Calculated properties

[LDA on r2SCAN+rVV10 geometries] unsupported (001) nanosheet comprising 6 cationic layers of t-ZrO2 (P42/nmc), indexed on a 3.6 × 3.6 × 5.2 Å cell, with 2 H2O taken up on each face per 26 Å² cell (remark: the same calculation in r2SCAN+rVV10 missed its lab check; the film left that phase as it relaxed, and what it became depends on the search): energy change from the bare film (per H2O taken up, negative if favorable) = -1.854 eV
[LDA] polar Pca2₁ phase of ZrO2 with 3.12 cat.% In and 3.12 cat.% Nb, stress-free, one quasi-random Zr30InNbO64 cell, single domain, axis 1 the long one and 3 along the polarization as counted from fluorite (remark: not checked against measurements): elastic constant C44 = 85 GPa, elastic constant C55 = 91 GPa, elastic constant C66 = 128 GPa
[B2GP-PLYP-D3(BJ)//ωB97X-D3(BJ)] gas-phase dissociative ionization e⁻ + AlCl2(NHtBu) → AlCl(NHtBu) + Cl⁺ + 2 e⁻ (remark: not checked against measurements): thermochemical threshold energy at 0 K = 17.90 eV
[scalar-relativistic LDA] Br + Cd system (two neutral atoms in free space), lowest electronic state found, head-on collision, by centre-of-mass energy (remark: not checked against measurements): distance of closest approach (at 1000 eV) = 0.660 Å, distance of closest approach (at 3000 eV) = 0.4689 Å
[r2SCAN] S segregated to the Ir(111)/Ru(0001) coherent interface, substituting for Ir 0.5 Å from the interface plane, one solute atom per 0.77 nm², matched at 1:1 surface cells, rotated by 0°, Ru strained by 0.5% and 0.5% (remark: not checked against measurements; an idealized interface, with no sites tried inside the Ru): segregation energy from a substitutional site in bulk Ir (negative if bound) = -0.24 eV
[CCSD(T)//ωB97X-D3(BJ)] NH2⁻ formation from Zr(NH2)3 by gas-phase DEA with loss of neutral Zr(NH2)2 (remark: not checked against measurements; a ground state's spin is unsure): thermochemical threshold energy at 0 K = 3.80 eV
[r2SCAN+rVV10] a free-standing (110) film of 6 cation layers cut from tetragonal (P42/nmc) Hf0.5Zr0.5O2, indexed on a 3.6 × 3.6 × 5.2 Å cell, Hf and Zr in alternate planes, with 1 HF taken up on each face per 26 Å² cell (remark: not checked against measurements): energy of the crystal that it was cut from relative to the bulk monoclinic (P21/c) phase = 94.9 meV per cation
[LAK on r2SCAN geometries] amorphous 1:3:6 indium-gallium-zinc oxide, O atom (neighbours Ga at 1.80 Å (which has 4 O), Zn at 1.91 Å (4 O), Zn at 2.00 Å (4 O); 2.57 Å from the defect) at interstitial H (charge 0; as H on metal; nearest metals Zn at 1.7 Å, Zn at 1.7 Å, Ga at 2.5 Å, Zn at 2.9 Å and In at 3.4 Å) (remark: a learned potential made the glass; the structure isn't a minimum in HSE06; this form is never the stable one in HSE06): net s spin on the atom (in its PAW sphere) = 0.002 electrons, net p spin on the atom (in its PAW sphere) = 0.080 electrons
[vdW-DF2] EtSH adsorbed on bare Ti(0001), coverage 0.84 per nm², intact (remark: at best metastable, as a reacted form is lower in r2SCAN+rVV10): shortest bond from adsorbate S to surface Ti = 2.55 Å
[rev-vdW-DF2] Rh(acac)(cod) adsorbed on Rh(111), acac: acetylacetonate, cod: 1,5-cyclooctadiene: zero-point energy change on adsorption = -0.08 eV, net Bader charge on the adsorbate = -0.35 e, work function change on adsorption (one adsorbate per 1.57 nm²) = -1.26 eV, highest harmonic wavenumber of the adsorbate = 3028 cm-1
[r2SCAN+rVV10] free-standing (101)-oriented anatase TiO2 film (I41/amd, 4 cation layers thick), 2×1 cell, with 2 HF taken up on each face per 39 Å² cell (remark: not checked against measurements): mean bond length of F bound to 1 cation (at the surface) = 1.79 Å, mean Bader charge of F bound to 1 cation (at the surface) = -0.64 e, mean bond length of O bound to 3 cations (at the surface) = 1.95 Å, mean Bader charge of O bound to 3 cations (at the surface) = -1.18 e, mean bond length of OH bound to 2 cations (at the surface) = 2.00 Å, mean Bader charge of OH bound to 2 cations (at the surface) = -0.60 e
[r2SCAN+rVV10] Al2O3 glass, one Ne atom, at one cell's bottleneck, in a ring of 6 Al and 6 O atoms, centred 0.68 Å from the nearest atom of the undisturbed glass, closest contact Ne to O 2.17 Å (remark: a learned potential made the glass; bonds of the glass change): length of the hop over the barrier = 4.9 Å, largest net move of an atom of the glass in the hop over the barrier = 0.3 Å, barrier of that single hop from its shallower side (at coarser settings) = 1.24 eV, barrier of that single hop from its deeper side (at coarser settings) = 1.34 eV
[HSE06] vacancy-compensated ZrO2:Sr (space group P42/nmc, 6.25 at.% Sr on a cation basis, 3.12% of O sites empty, dopants successively filling neighboring cation planes ⊥ b of the polar phase), stress-free, Zr30Sr2O62 cell (remark: the same calculation in r2SCAN+rVV10 missed its lab check): mean static permittivity (at fixed strain) = 36.4, lowest principal static permittivity (at fixed strain) = 32.1, middle principal static permittivity (at fixed strain) = 38.3, highest principal static permittivity (at fixed strain) = 38.8
[r2SCAN-D4//PBE0-D3(BJ)] gas-phase reaction Ti(OEt)4 + H2S → Ti(OEt)3(SH) + EtOH (remark: not checked against measurements): reaction enthalpy at 298 K = 30.8 kJ/mol
[B2GP-PLYP-D3(BJ)//ωB97X-D3(BJ)] gas-phase dissociative electron attachment e⁻ + ZnMe(CH2tBu) → Zn(CH2tBu) + CH3⁻ (remark: not checked against measurements): thermochemical threshold energy at 0 K = 3.08 eV
[r2SCAN] monoclinic hafnium dioxide (P2_1/c, No. 14), point defect Ir_i, net spin 0 μB at charge +3 and 1 μB at charge +2: mass-weighted displacement ΔQ between the charge states (+3/+2) = 4.22 amu^½ Å, largest displacement of an atom between the charge states (+3/+2) = 0.50 Å
[RPBE-D3//r2SCAN+rVV10] AlMe3 adsorbed on bare 4H-SiC(11-20), coverage 0.93 per nm², intact (remark: the same calculation in r2SCAN+rVV10 missed its lab check; counts from the monomer, though the vapour can be largely dimers): adsorption energy (negative if bound) = -2.84 eV
[PBE0-D3(BJ)//ωB97X-D3(BJ)] gas-phase reaction e + C2H5F → C2H5 + F⁺ + 2e, parent molecule: fluoroethane: thermochemical threshold energy at 0 K = 22.12 eV
[r2SCAN] amorphous Ga2O3, O atom (bonded to 3 Ga; 2.71 Å from the defect) at an O vacancy holding two H (charge 0; as two H on metals; the missing O was bonded to 3 Ga; nearest metals Ga at 1.6 Å, Ga at 1.8 Å, Ga at 2.7 Å, Ga at 2.8 Å and Ga at 3.4 Å) (remark: not checked against measurements; a learned potential made the glass; with the core hole its sign may differ): initial-state O 1s binding-energy shift (relative to its element's mean in the defect-free film) = -0.04 eV, initial-state O 1s binding-energy shift (relative to the same atom without the defect) = -0.17 eV
[rev-vdW-DF2] CH2NH2* → CHNH2* + H* on the Al-terminated Al3Ta(110) surface: C-H distance in the transition state (breaking bond) = 1.69 Å, magnitude of the transition state's imaginary frequency (rigid slab) = 841 cm-1, net Bader charge on the adsorbate in the transition state = -1.58 e, zero-point correction to the forward barrier = -0.18 eV
[PBEsol (partly with r2SCAN force constants) + T-matrix and Boltzmann transport] zinc-blende AlAs (F-43m), vacancy on Al's site, charge -3, no free-carrier scattering, 1e20 defects/cm³ (remark: the same calculation in r2SCAN missed its lab check on dopants that give free carriers; the defect's scattering is probably a little low; the change in the bonds probably reaches beyond the atoms calculated; a lower structure may have been missed; this charge state may not be the stable one): mean phonon-defect scattering rate (0.5 THz) = 0.096 ns⁻¹, mean phonon-defect scattering rate (1 THz) = 1.9 ns⁻¹, mean phonon-defect scattering rate (1.5 THz) = 14 ns⁻¹, mean phonon-defect scattering rate (2 THz) = 72 ns⁻¹, mean phonon-defect scattering rate (3 THz) = 88 ns⁻¹, mean phonon-defect scattering rate (4 THz) = 84 ns⁻¹
[ωB97M-V/SMD//B3LYP-D4] attack of aqueous HF on SiH(SiH3)2–H (molecular model of Si) with Si–H bond rupture, 3 further explicit waters, etchant at 1 mol/L, associative path (remark: this method missed its lab check): Gibbs energy barrier at 25 °C (largest rise from the reactants or any minimum reached first) = 85.8 kJ/mol, log10 of the Eyring rate per bond in s⁻¹ (25 °C, 1 mol/L of etchant) = -2.2, log10 of the second-order Eyring rate constant per bond in L mol⁻¹ s⁻¹ (25 °C, dilute limit) = -2.2
[r2SCAN] additional F atom in a-Ru50Ta50, mean over cells (remark: not checked against measurements; a saddle's energy may be too low, if the glass itself settled; a learned potential made the glass): zero-point correction to the activation energy of permeation (from F2 gas) = 0.02 eV, zero-point correction to the activation energy of diffusion = -0.01 eV
[r2SCAN] amorphous 2:1:3 indium-gallium-zinc oxide, O atom (bonded to 1 In, 1 Ga and 2 Zn; 2.82 Å from the defect) at interstitial H (charge +1; as a hydroxyl; nearest metals Zn at 2.5 Å, Zn at 2.5 Å, In at 2.7 Å, Zn at 2.7 Å and In at 3.0 Å) (remark: such values missed their lab check; a learned potential made the glass; the sign means little, as η is near 1): quadrupole coupling C_Q of ¹⁷O = -3.61 MHz, field-gradient asymmetry η = 0.96
[HSE06 on r2SCAN geometries] amorphous In-Zn mixed oxide with a molar In-to-Zn ratio of 5:1, O atom (bonded to 3 In at 2.00 to 2.09 Å), defect-free, quenched sample 2 (remark: such values missed their lab check; a learned potential made the glass): quadrupole coupling C_Q of ¹⁷O = 4.69 MHz
[rev-vdW-DF2] subsurface interstitial C under the Ru/Si-terminated CsCl-type RuSi(110) surface, 1.4 C atoms/nm², most stable site 2.15 to 4.3 Å deep: largest displacement of a host atom = 0.43 Å, strain energy of the host lattice = 1.34 eV
[PBEsol] clean, 2×1-reconstructed (001) face of silicon, band of the antisymmetric Si-H stretch of SiH3 bonded to Si (one mode per cell) at the reacting site after the step Si2H6(g) → Si2H5* + H* (at the two atoms of one dimer (bare Si and bare C)), 2.4 nm² cell (remark: the product may have lower forms): mean length of the stretching bonds = 1.502 Å
[r2SCAN] Ir substituted at the Ru position in non-crystalline Ru70Ta30, mean over sites (remark: not checked against measurements; a learned potential made the glass; sites were chosen for an easy hop of the host's atom): binding energy to a neighbouring Ru vacancy (positive if they attract) = 0.02 eV, barrier to hop into a neighbouring Ru vacancy = 0.49 eV
[r2SCAN-D4//ωB97X-D3(BJ)] gas-phase electron–Si(CF3)Cl2 collision process yielding the Si(CF3)Cl⁺ fragment ion, a neutral Cl atom and 2 free electrons (remark: not checked against measurements): thermochemical threshold energy at 0 K = 12.75 eV
[HSE06] β-trisilicon tetranitride (P6_3/m, No. 176), point defect Zn_Si, in its lowest form at each charge (remark: the supercell may bias an open shell's anisotropy; not checked against measurements): change in formation energy at a hydrostatic volume change of -1.5% (charge 0) = 221 meV, change in formation energy at a hydrostatic volume change of +1.5% (charge 0) = -222 meV, change in formation energy at -2% biaxial strain in the (001) plane (charge 0) = 459 meV, change in formation energy at +2% biaxial strain in the (001) plane (charge 0) = -522 meV, change in formation energy at -1% strain under uniaxial stress along [100] in the most favourable orientation (charge 0) = 6 meV, change in formation energy at +1% strain under uniaxial stress along [100] in the most favourable orientation (charge 0) = -138 meV
[RPBE//rev-vdW-DF2] elementary step AlH2I* → AlH2* + I* at the Al/Ir-terminated (110) surface of IrAl (remark: a bond is so stretched that an adsorbate may be little more than its pieces; the barrier may be far too high, as the path may not begin at the reactant's lowest pose; the saddle is mainly another motion than the bond's breaking): activation barrier from the adsorbed reactant = 0.75 eV
[HSE06 ΔSCF] amorphous Al2O3 film on amorphous InGaZnO4, In atom (bonded to 5 O at 2.02 to 2.32 Å; 2.5 Å into the amorphous InGaZnO4 from the interface) in a stack (remark: atoms' shifts narrowly missed their lab check; one small model of the interface): core-level In 3d binding-energy shift (relative to the mean line inside the amorphous InGaZnO4) = -0.53 eV